Computed values

r2SCAN+rVV10 run on W₂SeS₃, freestanding sheet (remark: doubtful: it includes the strain energy of another functional's geometry) finished: formation energy = -0.80 eV atom⁻¹
GGA-PBE run on RuPtS₄ (ruthenium platinum sulfide) (Cmmm) (remark: doubtful: it includes the strain energy of another functional's geometry) finished: formation energy = -0.11 eV atom⁻¹